Computed values

1. AgBa₆I₅ (C2/m, No. 12): r2SCAN+rVV10 Ag spin moment magnitude (with SOC) 0.17 μ_B
2. Fr2NpCl6 (P-3m1): r2SCAN+rVV10 Np spin moment magnitude (with SOC) 2.71 μ_B
3. BaCuSe₂O₆ (Pmn2₁, No. 31): r2SCAN+U net magnetization 0.10 Bohr magnetons per atom
4. AlZn₂Pd₄La (R3̄m, No. 166): r²SCAN Drude plasma frequency 4.94 eV, Fermi-surface rms average of vF 6.20 ×10⁵ m/s, ρ0 × λ 13.6 ×10⁻¹⁶ Ω m², minimum unscreened plasma frequency 4.31 eV, maximum plasma frequency 5.23 eV, ρ0λ along the best axis 12.2 ×10⁻¹⁶ Ω m²